Computed values

At the r2SCAN+rVV10 level, ThNi₂(10-11) (P6/mmm) grown on AlN(10-10) (P6₃mc) (remark: this method failed a lab check: work of separation) shows a work of separation of 2.94 J/m².

According to r2SCAN+rVV10, ScAlCO(01-12) (R-3m) grown on SnO₂(110) (P4₂/mnm) has a work of separation of 1.48 J/m², a shortest distance across of 1.78 Å and an interface dipole of -2.18 eV.

At the r2SCAN+rVV10 level, a stack of two CoNiSe₄ monolayers (remark: this method failed a lab check: work of separation) shows a work of separation of 0.653 J/m².

According to r2SCAN+rVV10, ZnTe(100) (F-43m) grown on BaCeO₃(010) (Pnma), coincidence cell 2 has a work of separation of 0.965 J/m², a shortest distance across of 1.89 Å and an interface dipole of 2.50 eV.

According to r2SCAN+rVV10, TiN(100) (Fm-3m) grown on HfTe₃(001) (P2₁/m) has a work of separation of 1.17 J/m², a shortest distance across of 2.94 Å and a contact potential of -2.07 eV.

According to r2SCAN+rVV10, Ca₃PN(110) (Pm-3m) grown on Ca₄P₂O(001) (I4/mmm) has a work of separation of 1.13 J/m², a shortest distance across of 2.41 Å and an interface dipole of -1.24 eV.

According to r2SCAN+rVV10, Fm-3m TiN(100) on Fm-3m SrS(100) (remark: this method failed a lab check: work of separation) has a work of separation of 0.587 J/m².

According to r2SCAN+rVV10, IrO₂(110) (P4₂/mnm) grown on La(0001) (P6₃/mmc) has a work of separation of 5.38 J/m², a shortest distance across of 2.29 Å and a contact potential of 2.78 eV.

According to r2SCAN+rVV10, MgCl₂(0001) (P-3m1) grown on ZrSe₃(001) (P2₁/m) has a work of separation of 0.206 J/m², a shortest distance across of 3.58 Å and an interface dipole of -0.000557 eV.

At the r2SCAN+rVV10 level, KNbO₃(010) (Amm2) grown on PbZrO₃(001) (Pbam) shows a work of separation of 0.835 J/m², a shortest distance across of 2.16 Å and an interface dipole of -0.837 eV.

At the r2SCAN+rVV10 level, SrNbO₃(010) (Pnma) grown on CaS(100) (Fm-3m) (remark: this method failed a lab check: work of separation) shows a work of separation of 1.74 J/m².

According to r2SCAN+rVV10, Fm-3m CaF2(111) on Pnma MoO3(100), fit 2 has a work of separation of 0.155 J/m², a shortest distance across of 2.66 Å and an interface dipole of -0.0780 eV.

At the r2SCAN+rVV10 level, P63/mmc NbSe2(0001) on P213 CoSi(100), fit 2 shows a work of separation of 1.38 J/m², a shortest distance across of 2.32 Å and a contact potential of 1.20 eV.

According to r2SCAN+rVV10, CaF₂(110) (Fm-3m) grown on YTaO₄(001) (P2/c), coincidence cell 2 has a work of separation of 0.839 J/m², a shortest distance across of 2.21 Å and an interface dipole of -2.40 eV.

According to r2SCAN+rVV10, YPt₂(111) (Fd-3m) grown on Li₃Sb(111) (Fm-3m) (remark: this method failed a lab check: work of separation) has a work of separation of 1.55 J/m².

According to r2SCAN+rVV10, RuAl(110) on spinel-structured MgAl₂O₄(001) (remark: this method failed a lab check: a work of adhesion's change between two substrates) has a work of separation of 0.880 J/m², a work of adhesion (at most twice the metal's surface energy) of 0.883 J/m² and a contact angle of 132 degrees.